MgO6V3 (No. 1)
functional: r2SCAN+U
hole effective mass at 32 degrees from the direction perpendicular to the ab plane: 2.1 m0
effective hole mass along a direction 24° from the a axis: 9.5 m0
effective hole mass along a direction tilted 35° from the c axis: 13 m0